DFT results

## CoCu intermetallic (Pmma)
PBEsol results
volume: 10.9 Å³/atom

## TaW4Mo4 (I4/mmm), (100) surface, 4.7 Å film
HSE12s results
density of states within about 0.2 eV of the Fermi level: 1.419 states/eV per atom

## MnFe8Pt3 (Cmmm)
r2SCAN+SOC results
remark: not the ground state
density of states within about 0.4 eV of the Fermi level: 0.786 states/eV per atom
largest spin moment on one atom: 3.658 μB
largest orbital moment on one atom, in size: 0.086 μB

## TiTa₂Nb₆ intermetallic (C2/m), neutral missing tantalum atom, 36-site supercell
r2SCAN results
density of states within about 0.4 eV of the Fermi level: 1.328 states/eV per atom

## Ba6PtAu2Zn (R3), neutral Zn-on-Au antisite (next to 1 Zn), 30-atom cell, from the pure elements
vdW-DF2 results
remark: doubtful: it includes the strain energy of another functional's geometry
formation energy: 1.48 eV

## Ru₂AuAl₃ intermetallic (P4/mmm)
MS0 results
remark: doubtful: it includes the strain energy of another functional's geometry
formation energy: -0.79 eV/atom

## CaPt₇Sb₂P₂ (I4/mmm), neutral missing phosphorus atom, 24-atom host supercell, chemical potentials taken from the elemental phases
HSE06 results
remark: doubtful: it includes the strain energy of another functional's geometry
formation energy: 3.08 eV

## Ti₄CO₅ (P-1), hafnium-for-titanium substitution (next to 1 C and 5 O), substituted fraction x = 1/12
HSE06 results
remark: doubtful: it includes the strain energy of another functional's geometry
substitution energy: -0.18 eV

## Ti₂CuAl₃ intermetallic (P6₃/mmc), (10-10) surface plane, film thickness 4.4 Å
r2SCAN results
mean distance to the nearest neighbour: 2.574 Å
distance between the film's outermost nuclei: 3.162 Å
shortest distance between two atoms: 2.516 Å

## ScFe₄Al₈ intermetallic (I4/mmm), neutral missing aluminum atom (14-fold site), 26-atom host supercell, chemical potentials taken from the elemental phases
SCAN+rVV10 results
remark: doubtful: it includes the strain energy of another functional's geometry
formation energy: 2.61 eV

## ScIrGa (Pnma), (100) surface, 9.5 Å film
HISS results
remark: doubtful: it includes the strain energy of another functional's geometry
surface energy: 1.67 J/m2

## cesium manganese telluride Cs₂Mn₃Te₄ (Ibam), arsenic-for-tellurium substitution, substituted fraction x = 1/16
PBEsol results
remark: not the ground state; doubtful: it relaxed to a cell whose proportions differ from the given one's by over 8%
substitution energy: 0.79 eV

## lanthanum antimonide La₂Sb (I4/mmm), (1 0 0) surface plane, film thickness 9.1 Å
WC results
work function: 2.15 eV

## Mn₅Rh intermetallic (P-62m), (10-10) surface plane, film thickness 15.1 Å
r2SCAN results
density of states within about 0.2 eV of the Fermi level: 1.171 states/eV per atom

## strontium gold phosphide SrAuP (P-6m2)
r2SCAN+rVV10 results
density of states within about 0.2 eV of the Fermi level: 0.238 states/eV per atom
mean Fermi velocity: 4.004 10⁵ m/s

## Hg2Zn7CdS4Se6 (Cm)
Stillinger-Weber (force field) results
shear modulus (Hill average): 29.52 GPa
Young's modulus (Hill average): 78.15 GPa
highest zone-centre vibration of the computed cell: 447.2 cm⁻¹
energy of mixing from HgZn4S2Se3 and HgCd4S2Se3 in the R3m structure: 1.981 meV/atom
Poisson's ratio (Hill average): 0.324
longitudinal speed of sound in a polycrystal: 4.467 km/s

## Fe5Co3B8 (Pm), neutral Fe vacancy (site 3 of 5), 32-atom cell, from the pure elements
HSE06 results
remark: doubtful: it includes the strain energy of another functional's geometry
formation energy: 1.82 eV

## lanthanum copper oxide LaCu₂O₄ (I4₁/a)
PBEsol results
density of states within about 0.4 eV of the Fermi level: 0.401 states/eV per atom
spin polarisation near the Fermi level: 9.75 %
largest spin moment on one atom: 0.224 μB

## cesium palladium antimonide Cs₂PdSb₂ (Cmcm), (0 1 0) surface plane, film thickness 22.6 Å
HLE17 results
electron affinity: 1.85 eV

## cesium barium iodide Cs₂BaI₄ (C2/m), neutral missing cesium atom, 28-site supercell
TASK results
remark: doubtful: the moment doesn't fit the electron count, so bands are partly filled on this k-mesh
net spin moment of the cell: 0.503 μB
largest spin moment on one atom: 0.099 μB

## YCo4Al (P-6m2), Rh substituting for Co (6-fold site), 1 in 24
PBEsol results
density of states within about 0.4 eV of the Fermi level: 1.115 states/eV per atom
spin polarisation near the Fermi level: -49.36 %
net spin moment of the cell: 24.27 μB
largest spin moment on one atom: 1.368 μB

## EuIrSn₂ intermetallic (Cmcm), (0 0 1) surface plane, film thickness 7.5 Å
r2SCAN results
work function: 3.98 eV

## titanium tungsten nitride Ti₂W₃N₅ (P-6m2), oxygen-for-nitrogen substitution (site 2 of 3), substituted fraction x = 1/20
HSE06 results
density of states within about 0.4 eV of the Fermi level: 0.252 states/eV per atom

## hexagonal vanadium disilicide
HISS results
density of states within about 0.2 eV of the Fermi level: 0.337 states/eV per atom

## Mg5In2Sn2, (001) film, about 12 Å thick (on the ordered crystal's own axes), with Cd for the outermost In
r2SCAN results
remark: doubtful
density of states within about 0.2 eV of the Fermi level: 0.293 states/eV per atom

## 2H-gallium monosulfide
r2SCAN+D3(BJ) results
computed widest gap near the Fermi level: 1.946 eV
computed gap between filled and empty levels: 1.946 eV
expt.: band gap = 2.59 eV (hexagonal, indirect)

## barium magnesium tetrafluoride (Cmc2₁)
r2SCAN+SOC results
remark: doubtful: it includes the strain energy of another functional's geometry
formation energy: -4.02 eV/atom

## lithium thallium titanium chloride LiTl₂TiCl₆ (R-3), (10-10) surface plane, film thickness 8.0 Å
r2SCAN results
remark: doubtful: the smearing may have much effect on the result
ionization potential: 4.73 eV

## CrCuAl₂ intermetallic (P4/mmm)
r2SCAN results
lattice constant a: 4.083 Å
lattice constant c: 3.215 Å

## B19 TiAu (Pmma), (100) surface, 18.4 Å film
HSE06 results
work function: 4.23 eV

## Ag12Zn3Ga (P4/mmm), neutral C interstitial, 32-atom cell
HSE12s results
remark: doubtful
density of states within about 0.4 eV of the Fermi level: 0.222 states/eV per atom

## Rh₃NiZn₄ intermetallic (P4/mmm), gold-for-nickel substitution, substituted fraction x = 1/4
r2SCAN results
density of states within about 0.4 eV of the Fermi level: 0.507 states/eV per atom